Computed values

Within GGA-PBEsol, delafossite CuAlO2 (space group R-3m, #166) (-1% uniaxial strain along [0001]) is found to have an energy relative to the unstrained cell of 1.807 meV/atom and a uniaxial stress, positive in tension of -5.378 GPa.